First-principles data

1. RbK2VSe4 (No. 121): HSE06 hybrid DFT calculated energy gap 1.96 eV
2. Cs2TiNb6O18 (P-3m1): r2SCAN meta-GGA calculated energy gap 3.03 eV
3. Ba6Bi2P (No. 14): HSE06 hybrid DFT calculated energy gap 0.00 eV
4. PbPdNpO6 (P-31c): HSE06 hybrid DFT calculated energy gap 2.33 eV
5. Ca2MgS3 (P-3m1): r2SCAN meta-GGA calculated energy gap 2.97 eV
6. Na3CeCr2Se6 (No. 12): HSE06 hybrid DFT calculated energy gap 1.58 eV
7. CsKSnS3 (No. 12): HSE06 hybrid DFT calculated energy gap 3.40 eV
8. K2ScNpS4 (P2/m): HSE06 hybrid DFT calculated energy gap 1.23 eV